DFT results

Task: estimate the r²SCAN result for the point defect Fe_Zn (site 1 of 2) in Zn2Cd3MgO6 (Pm) (1-in-4 replacement) (remark: doubtful: the moment doesn't fit the electron count, so bands are partly filled on this k-mesh).
Answer: total magnetization of the cell 4.875 μB and largest on-site spin moment 3.774 μB